LuAgS2 [I41/amd]
functional: r²SCAN shifted to the HSE06 gap
calculated energy difference ΔE (absorption onset minus band gap): 1.77 eV
direct absorption onset at α = 10 μm⁻¹: 3.61 eV
coefficient of direct absorption for 589 nm light: 0.00 per μm
η_max of an ideal 0.5 μm thick solar cell (direct transitions only): 0.5 %

LaTeF [No. 187]
functional: r²SCAN shifted to the HSE06 gap
calculated energy difference ΔE (absorption onset minus band gap): 0.06 eV
direct absorption onset at α = 10 μm⁻¹: 2.73 eV
coefficient of direct absorption for 589 nm light: 3.6 per μm
η_max of an ideal 0.5 μm thick solar cell (direct transitions only): 29.4 %

KVNiAs2 [I-4m2]
functional: r²SCAN shifted to the HSE06 gap
calculated energy difference ΔE (absorption onset minus band gap): 0.07 eV
direct absorption onset at α = 10 μm⁻¹: 1.02 eV
coefficient of direct absorption for 589 nm light: 43 per μm
η_max of an ideal 0.5 μm thick solar cell (direct transitions only): 26.7 %

Na2Cu2Zr3S8 [C2/m]
functional: r²SCAN shifted to the HSE06 gap
calculated energy difference ΔE (absorption onset minus band gap): 0.09 eV
direct absorption onset at α = 10 μm⁻¹: 2.74 eV
coefficient of direct absorption for 589 nm light: 2.3 per μm
η_max of an ideal 0.5 μm thick solar cell (direct transitions only): 25.9 %

Na3LiZnFeO6 [No. 5]
functional: r²SCAN+U shifted to the HSE06 gap
calculated energy difference ΔE (absorption onset minus band gap): 0.02 eV
direct absorption onset at α = 10 μm⁻¹: 1.27 eV
coefficient of direct absorption for 589 nm light: 17 per μm
η_max of an ideal 0.5 μm thick solar cell (direct transitions only): 32.4 %

LiNbO3-type lithium osmate [No. 161]
functional: r²SCAN shifted to the HSE06 gap
calculated energy difference ΔE (absorption onset minus band gap): 0.33 eV
direct absorption onset at α = 10 μm⁻¹: 2.01 eV
coefficient of direct absorption for 589 nm light: 36 per μm
η_max of an ideal 0.5 μm thick solar cell (direct transitions only): 18.2 %

FrRb4Au5 [No. 123]
functional: r²SCAN shifted to the HSE06 gap with spin–orbit coupling
calculated energy difference ΔE (absorption onset minus band gap): 1.11 eV
direct absorption onset at α = 10 μm⁻¹: 2.08 eV
coefficient of direct absorption for 589 nm light: 11 per μm
η_max of an ideal 0.5 μm thick solar cell (direct transitions only): 4.0 %

Ba2MnZrSe5 [No. 36]
functional: r²SCAN+rVV10 shifted to the HSE06 gap
calculated energy difference ΔE (absorption onset minus band gap): 0.31 eV
direct absorption onset at α = 10 μm⁻¹: 2.51 eV
coefficient of direct absorption for 589 nm light: 2.0 per μm
η_max of an ideal 0.5 μm thick solar cell (direct transitions only): 23.0 %

Na3Ca2MoO6 [No. 12]
functional: r²SCAN+U shifted to the HSE06 gap
calculated energy difference ΔE (absorption onset minus band gap): 0.03 eV
direct absorption onset at α = 10 μm⁻¹: 4.06 eV
coefficient of direct absorption for 589 nm light: 1.4 per μm
η_max of an ideal 0.5 μm thick solar cell (direct transitions only): 6.4 %

Na3IrCl7 [No. 8]
functional: r²SCAN+rVV10 shifted to the HSE06 gap
calculated energy difference ΔE (absorption onset minus band gap): 0.12 eV
direct absorption onset at α = 10 μm⁻¹: 2.20 eV
coefficient of direct absorption for 589 nm light: 0.013 per μm
η_max of an ideal 0.5 μm thick solar cell (direct transitions only): 20.4 %

CuHgPu2O8 [No. 6]
functional: r²SCAN shifted to the HSE06 gap
calculated energy difference ΔE (absorption onset minus band gap): 0.00 eV
direct absorption onset at α = 10 μm⁻¹: 2.61 eV
coefficient of direct absorption for 589 nm light: 0.00 per μm
η_max of an ideal 0.5 μm thick solar cell (direct transitions only): 14.2 %

BaAu2SnSe4 [No. 23]
functional: r²SCAN+rVV10 shifted to the HSE06 gap
calculated energy difference ΔE (absorption onset minus band gap): 0.85 eV
direct absorption onset at α = 10 μm⁻¹: 2.47 eV
coefficient of direct absorption for 589 nm light: 1.1 per μm
η_max of an ideal 0.5 μm thick solar cell (direct transitions only): 14.3 %